Calculated properties

At the r2SCAN meta-GGA level, a regular Si-Si bond near the interface of nitrided SiO2 on Si(001) (1.2 Å into the Si from interface 1, total charge 0, reaction: Si-Si + HCl → Si-Cl + H-Si) (remark: one path at one site in one model; a route with other bond changes is lower; more than one step, with one saddle converged; not checked against measurements) shows a transition-state energy relative to the isolated neutral site and gas-phase HCl of 1.49 eV.
At the RPBE level, an O vacancy near the interface of HfO2/SiO2 on Si(001) (0.3 Å into the Si from interface 1, the upper (001) face of Si against SiO2, total charge 0, reaction: among the atoms of Si-Si + HCl, a step that breaks Si-Si, Hf-Cl and O-H and forms Si-H, Si-Cl and Si-H) (remark: one path at one site in one model; a more direct path may be much lower; an end point may not be fully relaxed; more than one step, with one saddle converged; not checked against measurements) shows a transition-state energy relative to the isolated neutral site and gas-phase HCl of 1.51 eV.